First-principles data

CaZrSiGeO7 [P1, triclinic] / WC (remark: doubtful: it includes the strain energy of another functional's geometry) / formation energy from the elements -2.8 eV per atom
Hf3Pt2Se10 [C2/m, monoclinic] / rVV10 / formation energy from the elements -0.9 eV per atom
Sr2Pb4TeSe5 [C2/m, monoclinic] / GGA-PBEsol / formation energy from the elements -1.0 eV per atom
La2Pt8NiPd [P-6m2, hexagonal] / HSE06 hybrid DFT / formation energy from the elements -0.8 eV per atom